| Compound | System | Theory | Remark | Result |
|---|---|---|---|---|
| gas-phase reaction Ag(C5Me5) → Ag + C5Me5 | - | a collision-limit estimate on ωB97M(2)//PBE0-D3(BJ) | not checked against measurements | log10 of the upper limit to the high-pressure-limit rate constant (s⁻¹) at 200 °C 3.2; log10 of the upper limit to the high-pressure-limit rate constant (s⁻¹) at 300 °C 5.4; log10 of the upper limit to the high-pressure-limit rate constant (s⁻¹) at 400 °C 7.0 |
| gas-phase reaction Hf(SiH3)4 → Hf(SiH3)3 + SiH3 | - | a collision-limit estimate on ωB97M-V//PBE0-D3(BJ) | not checked against measurements | log10 of the upper limit to the high-pressure-limit rate constant (s⁻¹) at 400 °C -1.0 |
| gas-phase reaction BCl2(Me-amd) → BCl2 + Me-amd | Me-amd: N,N'-dimethylacetamidinato | a collision-limit estimate on CCSD(T)//PBE0-D3(BJ) | not checked against measurements; the program warned about an electronic state | log10 of the upper limit to the high-pressure-limit rate constant (s⁻¹) at 200 °C -36.9; log10 of the upper limit to the high-pressure-limit rate constant (s⁻¹) at 300 °C -27.0; log10 of the upper limit to the high-pressure-limit rate constant (s⁻¹) at 400 °C -20.0 |
| the gas-phase reaction ZrCpF3 → ZrCpF2 + F | - | a collision-limit estimate on PBE0-D3(BJ) | not checked against measurements | log10 of the upper limit to the high-pressure-limit rate constant (s⁻¹) at 200 °C -50.3; log10 of the upper limit to the high-pressure-limit rate constant (s⁻¹) at 300 °C -38.6; log10 of the upper limit to the high-pressure-limit rate constant (s⁻¹) at 400 °C -30.4 |
| the gas-phase reaction HfPh(OMe)3 → Hf(OMe)3 + Ph | - | a collision-limit estimate on ωB97M-V//PBE0-D3(BJ) | not checked against measurements | log10 of the upper limit to the high-pressure-limit rate constant (s⁻¹) at 200 °C -21.1; log10 of the upper limit to the high-pressure-limit rate constant (s⁻¹) at 300 °C -14.0; log10 of the upper limit to the high-pressure-limit rate constant (s⁻¹) at 400 °C -9.0 |
| gas-phase reaction HfCpF3 → HfCpF2 + F | - | a collision-limit estimate on CCSD(T)//PBE0-D3(BJ) | not checked against measurements | log10 of the upper limit to the high-pressure-limit rate constant (s⁻¹) at 200 °C -55.0; log10 of the upper limit to the high-pressure-limit rate constant (s⁻¹) at 300 °C -42.5; log10 of the upper limit to the high-pressure-limit rate constant (s⁻¹) at 400 °C -33.6 |
| gas-phase reaction Ga(SiH3)Cl2 → Ga(SiH3)Cl + Cl | - | a collision-limit estimate on CCSD(T)//PBE0-D3(BJ) | not checked against measurements | log10 of the upper limit to the high-pressure-limit rate constant (s⁻¹) at 200 °C -28.6; log10 of the upper limit to the high-pressure-limit rate constant (s⁻¹) at 300 °C -20.6; log10 of the upper limit to the high-pressure-limit rate constant (s⁻¹) at 400 °C -15.0 |
| gas-phase reaction Si(OMe)3(Me-amd) → Si(OMe)3 + Me-amd | Me-amd: N,N'-dimethylacetamidinato | a collision-limit estimate on CCSD(T)//PBE0-D3(BJ) | not checked against measurements; the program warned about an electronic state | log10 of the upper limit to the high-pressure-limit rate constant (s⁻¹) at 200 °C -27.2; log10 of the upper limit to the high-pressure-limit rate constant (s⁻¹) at 300 °C -18.9; log10 of the upper limit to the high-pressure-limit rate constant (s⁻¹) at 400 °C -13.0 |
| gas-phase reaction Ir(C5Me5)(CO)2 → Ir(C5Me5)(CO) + CO | - | a collision-limit estimate on ωB97M-V//PBE0-D3(BJ) | not checked against measurements; a ground state's spin is unsure | log10 of the upper limit to the high-pressure-limit rate constant (s⁻¹) at 400 °C -1.8 |
| gas-phase reaction TiCl(OMe)3 → Ti(OMe)3 + Cl | - | a collision-limit estimate on PBE0-D3(BJ) | not checked against measurements | log10 of the upper limit to the high-pressure-limit rate constant (s⁻¹) at 200 °C -28.0; log10 of the upper limit to the high-pressure-limit rate constant (s⁻¹) at 300 °C -20.0; log10 of the upper limit to the high-pressure-limit rate constant (s⁻¹) at 400 °C -14.4 |
| gas-phase reaction W(CO)5(PH3) → W(CO)5 + PH3 | - | a collision-limit estimate on ωB97M-V//PBE0-D3(BJ) | not checked against measurements | log10 of the upper limit to the high-pressure-limit rate constant (s⁻¹) at 200 °C -0.2; log10 of the upper limit to the high-pressure-limit rate constant (s⁻¹) at 300 °C 2.9; log10 of the upper limit to the high-pressure-limit rate constant (s⁻¹) at 400 °C 5.1 |
| gas-phase reaction [GaH2Me]2 → 2 GaH2Me | - | a collision-limit estimate on CCSD(T)//PBE0-D3(BJ) | not checked against measurements | log10 of the upper limit to the high-pressure-limit rate constant (s⁻¹) at 200 °C 7.0; log10 of the upper limit to the high-pressure-limit rate constant (s⁻¹) at 300 °C 9.0; log10 of the upper limit to the high-pressure-limit rate constant (s⁻¹) at 400 °C 10.4 |
| gas-phase reaction Ru(vtms)(CO)4 → Ru(CO)4 + SiMe3(vinyl) | vtms: vinyltrimethylsilane | a collision-limit estimate on r²SCAN-D4//PBE0-D3(BJ) | not checked against measurements | log10 of the upper limit to the high-pressure-limit rate constant (s⁻¹) at 200 °C 6.3; log10 of the upper limit to the high-pressure-limit rate constant (s⁻¹) at 300 °C 8.7; log10 of the upper limit to the high-pressure-limit rate constant (s⁻¹) at 400 °C 10.4 |
| gas-phase reaction WCp2H2 → WCpH2 + Cp | - | a collision-limit estimate on r²SCAN-D4//PBE0-D3(BJ) | not checked against measurements; a ground state's spin is unsure | log10 of the upper limit to the high-pressure-limit rate constant (s⁻¹) at 200 °C -32.8; log10 of the upper limit to the high-pressure-limit rate constant (s⁻¹) at 300 °C -23.0; log10 of the upper limit to the high-pressure-limit rate constant (s⁻¹) at 400 °C -16.1 |
| gas-phase reaction TiI(OMe)3 → Ti(OMe)3 + I | - | a collision-limit estimate on ωB97M-V//PBE0-D3(BJ) | not checked against measurements; unsure, as CCSD(T) disagrees | log10 of the upper limit to the high-pressure-limit rate constant (s⁻¹) at 200 °C -10.1; log10 of the upper limit to the high-pressure-limit rate constant (s⁻¹) at 300 °C -5.3; log10 of the upper limit to the high-pressure-limit rate constant (s⁻¹) at 400 °C -1.9 |
| gas-phase reaction LaCp2H → LaCp2 + H | - | a collision-limit estimate on PBE0-D3(BJ) | not checked against measurements | log10 of the upper limit to the high-pressure-limit rate constant (s⁻¹) at 200 °C -13.4; log10 of the upper limit to the high-pressure-limit rate constant (s⁻¹) at 300 °C -8.1; log10 of the upper limit to the high-pressure-limit rate constant (s⁻¹) at 400 °C -4.4 |
| gas-phase reaction Ta(NMe2)2 → Ta(NMe2) + NMe2 | - | a collision-limit estimate on CCSD(T)//PBE0-D3(BJ) | not checked against measurements; the program warned about an electronic state | log10 of the upper limit to the high-pressure-limit rate constant (s⁻¹) at 200 °C -25.1; log10 of the upper limit to the high-pressure-limit rate constant (s⁻¹) at 300 °C -17.3 |
| gas-phase reaction AlMe2(SiCl3) → AlMe2 + SiCl3 | - | a collision-limit estimate on ωB97M(2)//PBE0-D3(BJ) | not checked against measurements | log10 of the upper limit to the high-pressure-limit rate constant (s⁻¹) at 200 °C -16.0; log10 of the upper limit to the high-pressure-limit rate constant (s⁻¹) at 300 °C -9.9; log10 of the upper limit to the high-pressure-limit rate constant (s⁻¹) at 400 °C -5.7 |
| gas-phase reaction LaCp2(NEt2) → LaCp2 + NEt2 | - | a collision-limit estimate on CCSD(T)//PBE0-D3(BJ) | not checked against measurements; a large T1 diagnostic | log10 of the upper limit to the high-pressure-limit rate constant (s⁻¹) at 200 °C -18.4; log10 of the upper limit to the high-pressure-limit rate constant (s⁻¹) at 300 °C -11.6; log10 of the upper limit to the high-pressure-limit rate constant (s⁻¹) at 400 °C -6.8 |
| the gas-phase reaction AlMeCl2(NCMe) → AlMeCl2 + MeCN | NCMe: acetonitrile | a collision-limit estimate on r²SCAN-D4//PBE0-D3(BJ) | not checked against measurements | log10 of the upper limit to the high-pressure-limit rate constant (s⁻¹) at 200 °C 6.2; log10 of the upper limit to the high-pressure-limit rate constant (s⁻¹) at 300 °C 8.2; log10 of the upper limit to the high-pressure-limit rate constant (s⁻¹) at 400 °C 9.5 |
| gas-phase reaction ZrCpCl3 → ZrCpCl2 + Cl | - | a collision-limit estimate on ωB97M(2)//PBE0-D3(BJ) | not checked against measurements | log10 of the upper limit to the high-pressure-limit rate constant (s⁻¹) at 200 °C -33.8; log10 of the upper limit to the high-pressure-limit rate constant (s⁻¹) at 300 °C -25.0; log10 of the upper limit to the high-pressure-limit rate constant (s⁻¹) at 400 °C -18.8 |
| gas-phase reaction Ga(CF3)Cl2 → Ga(CF3)Cl + Cl | - | a collision-limit estimate on CCSD(T)//PBE0-D3(BJ) | not checked against measurements | log10 of the upper limit to the high-pressure-limit rate constant (s⁻¹) at 200 °C -28.2; log10 of the upper limit to the high-pressure-limit rate constant (s⁻¹) at 300 °C -20.2; log10 of the upper limit to the high-pressure-limit rate constant (s⁻¹) at 400 °C -14.7 |
| gas-phase reaction Cu(C5Me5) → Cu + C5Me5 | - | a collision-limit estimate on PBE0-D3(BJ) | not checked against measurements | log10 of the upper limit to the high-pressure-limit rate constant (s⁻¹) at 200 °C -1.0; log10 of the upper limit to the high-pressure-limit rate constant (s⁻¹) at 300 °C 2.1; log10 of the upper limit to the high-pressure-limit rate constant (s⁻¹) at 400 °C 4.2 |
| gas-phase reaction TiMe(OMe)3 → Ti(OMe)3 + Me | - | a collision-limit estimate on r²SCAN-D4//PBE0-D3(BJ) | not checked against measurements | log10 of the upper limit to the high-pressure-limit rate constant (s⁻¹) at 200 °C -7.6; log10 of the upper limit to the high-pressure-limit rate constant (s⁻¹) at 300 °C -3.0; log10 of the upper limit to the high-pressure-limit rate constant (s⁻¹) at 400 °C 0.3 |